Y₂PtSi₃ [P6/mmm, No. 191], Cu substitutional on Pt (Cu_Pt), 1 in 4 | DFT-r2SCAN | lattice constant a: 8.070 Å | lattice constant c: 4.111 Å | mean distance from the doped site to its 3 nearest neighbours: 2.291 Å | change in volume per atom: -0.868 %